First-principles data

aqueous cleavage of the Ge-H bond of GeH(GeH3)2-H (a cluster model of germanium) by water (helped by H3PO4), reactants plus 3 explicit H2O, etchant conc. 1 M, direct non-adduct route
functional: r2SCAN-D4/SMD//B3LYP-D4
remark: this method missed its lab check; the change with temperature is unreliable; ωB97M-V's barriers for Ge and SiGe are far above those from measured etch rates
log10 of the Eyring rate per bond in s⁻¹ (80 °C, 1 mol/L of etchant): -9.9
log10 of the Eyring rate per bond in s⁻¹ (160 °C, 1 mol/L of etchant): -7.6

combined attack of HF and H3O⁺ on a Si(OH)2F-OSi(OH)3 cluster representing SiO2 with Si–O bond rupture in aqueous medium, 3 extra explicit H2O, [preassociated etchant] = 1 M, associative mechanism
functional: ωB97M-V/C-PCM//B3LYP-D4
remark: this method missed its lab check; the change with temperature is unreliable
log10 of the Eyring rate per bond in s⁻¹ (80 °C, 1 mol/L of preassociated etchant): 4.6